formula; space group; system; method; surface formation energy [J m⁻²]
orthorhombic PdDy2Tb; No. 62; (021)-oriented surface; r²SCAN; 1.1